Calculated properties

[LAK on r²SCAN geometries] a-InGaZnO (In:Ga:Zn = 4:1:1), In atom (neighbours O at 2.05, 2.06, 2.13, 2.24 and 2.55 Å; nearest metal In at 3.40 Å; 2.56 Å from the defect) at interstitial H (charge 0; as H on metal; nearest metals In at 2.2 Å, In at 2.6 Å, Ga at 2.6 Å, In at 2.7 Å and In at 3.0 Å) (remark: a learned potential made the glass; the structure isn't a minimum in HSE06; the isotropic part lacks core polarization; this form is never the stable one in HSE06): isotropic hyperfine parameter a for In-115 = -87.7 MHz, principal value of A(¹¹⁵In) with the smallest magnitude = -84.7 MHz, second-strongest principal hyperfine coupling to the indium-115 nucleus = -88.9 MHz, ¹¹⁵In HFCC (largest-magnitude principal component) = -89.7 MHz
[HSE06 on r²SCAN geometries] melt-quenched amorphous InGaZnO4 (quench rate 3 K/ps), In atom (neighbours O at 2.12, 2.12, 2.13, 2.19, 2.49 and 2.52 Å; nearest metal Zn at 3.00 Å; 4.62 Å from the defect) at an O vacancy (charge +1; the missing O was bonded to 2 In and 1 Ga; nearest metals In at 2.0 Å, Ga at 2.0 Å, In at 2.1 Å, Ga at 3.3 Å and Zn at 3.5 Å) (remark: not checked against measurements; a learned potential made the glass; it may ionize in a larger cell; this method's Ga and In couplings were 30 to 70% too small in two measured radicals; the isotropic part lacks core polarization; this form is never the stable one in HSE06): isotropic hyperfine parameter a for In-115 = 80.3 MHz, principal value of A(¹¹⁵In) with the smallest magnitude = 78.8 MHz, second-strongest principal hyperfine coupling to the indium-115 nucleus = 78.9 MHz, ¹¹⁵In HFCC (largest-magnitude principal component) = 83.3 MHz
[HSE06 on r²SCAN geometries] amorphous In-Ga-O with In:Ga = 1:2, In atom (neighbours O at 2.12, 2.12, 2.13, 2.17, 2.39 and 2.47 Å; nearest metal Ga at 3.19 Å; 4.44 Å from the defect) at an O vacancy (charge +1; the missing O was bonded to 3 Ga; nearest metals Ga at 1.6 Å, Ga at 1.9 Å, Ga at 2.2 Å, In at 3.2 Å and Ga at 3.7 Å) (remark: not checked against measurements; a learned potential made the glass; this method's Ga and In couplings were 30 to 70% too small in two measured radicals; the isotropic part lacks core polarization; this form is never the stable one in HSE06): isotropic hyperfine parameter a for In-115 = 143 MHz, principal value of A(¹¹⁵In) with the smallest magnitude = 139 MHz, second-strongest principal hyperfine coupling to the indium-115 nucleus = 139 MHz, ¹¹⁵In HFCC (largest-magnitude principal component) = 151 MHz
[LAK on r²SCAN geometries] a-InGaZnO (In:Ga:Zn = 2:1:2), In atom (neighbours O at 2.09, 2.12, 2.13, 2.18, 2.18 and 2.26 Å; nearest metal Ga at 2.89 Å; 6.94 Å from the defect) at an O vacancy holding one H (charge 0; as H on metal; the missing O was bonded to 2 In and 2 Zn; nearest metals Zn at 1.9 Å, In at 2.1 Å, In at 2.3 Å, Zn at 2.4 Å and Ga at 2.7 Å) (remark: not checked against measurements; a learned potential made the glass; it may ionize in a larger cell; the isotropic part lacks core polarization; this form is never the stable one in HSE06): isotropic hyperfine parameter a for In-115 = 49.1 MHz, principal value of A(¹¹⁵In) with the smallest magnitude = 48.7 MHz, second-strongest principal hyperfine coupling to the indium-115 nucleus = 48.8 MHz, ¹¹⁵In HFCC (largest-magnitude principal component) = 50.0 MHz